Simulation summary

When a neutral As vacancy in Zr4AlAs [P4/mcc] (24-atom cell) is calculated with r2SCAN, the average outward breathing displacement of the defect's nearest neighbours is -0.030 angstrom and the greatest distance moved by any host atom is 0.198 angstrom.
We ran r2SCAN on Mn_{Ge}^{0} in YMnGeO5 [P-1] (cell size N_atoms = 32) and found that its average outward breathing displacement of the defect's nearest neighbours is 0.084 angstrom and its greatest distance moved by any host atom is 0.385 angstrom.
We ran r2SCAN on a neutral Si vacancy (site 3 of 3) in Ca2Pt3NiSi4 [P-4m2] (30-atom cell) and found that its average outward breathing displacement of the defect's nearest neighbours is 0.125 angstrom and its greatest distance moved by any host atom is 0.356 angstrom.
We ran PBEsol on a neutral Se-on-Te antisite in SnGeSeTe [Pm] (32-atom cell) and found that its average outward breathing displacement of the defect's nearest neighbours is -0.074 angstrom and its greatest distance moved by any host atom is 0.160 angstrom.